First-principles data

Crystal & System & Method & Remark & Result \\
\hline
bare α-Al2O3 (0001) substrate & Cl atom (bonded to B) of intact adsorbed BCl3, coverage 0.73 per nm² & r2SCAN ΔSCF on r2SCAN+rVV10 geometries & its lab check passed, but had no case like this; at best metastable, as a reacted form is lower; a bond of the surface opens & Cl 2p3/2 BE (vs. E_vac of the adsorbate-free surface, one-point calibration to experiment) 205.05 eV \\
pristine Ru(0001) & Cl atom (in ClSi; bonded to Si) of reacted SiCl2 (split into ClSi (on Ru) and Cl (on Ru)), coverage 0.99 per nm² & PBEsol ΔSCF on r2SCAN+rVV10 geometries & its lab check passed, but had no case like this; other products may be lower & Cl 2p3/2 core-level binding energy relative to EF (calibrated against one experimental peak) 198.87 eV \\